formula	space group	functional	result
NbVFe	Imma	r2SCAN	small-sphere absorption in water over the 400–700 nm range 9.8 μm²/μm³; small-sphere absorption in water over the 700–1350 nm range 3.2 μm²/μm³
NaBa₃Y₃Si₆O₂₀	Ama2	r2SCAN	avg. Bader charge (Na) 0.90 e; avg. Bader charge (Ba) 1.66 e; avg. Bader charge (Y) 2.30 e; avg. Bader charge (Si) 3.31 e; avg. Bader charge (O) -1.63 e
La4SiBiSe2	P2/m	r2SCAN+rVV10	elastic stiffness constant C11 104 GPa; elastic stiffness constant C12 33.6 GPa; elastic stiffness constant C13 45.9 GPa; elastic stiffness constant C22 111 GPa; elastic stiffness constant C23 48.5 GPa; elastic stiffness constant C33 97.8 GPa
Cs₂KMg₂Br₇	I4/mmm	r2SCAN+rVV10	energy separation ΔE to the next valence band 0.00 eV
AgAuGa₄	P4/mmm	r2SCAN	number of electrons in occupied 4p states per Ga atom 2.0; Ga 4p-band center vs. EF (occupied states) -3.75 eV
BaCoTe2O8	C2/m	r2SCAN+U	incompressibility 39 GPa
NiPt₄Zn₅	P4/mmm	r2SCAN	shear modulus 70.6 GPa; Young's modulus 189 GPa; Poisson ratio 0.34; crystal density 14.2 g/cc; bulk modulus 191 GPa; AU 0.95
Sc₂Cu₆Al	P3̄m1	r2SCAN	resistivity × MFP, worst axis 15.3 ×10⁻¹⁶ Ω m²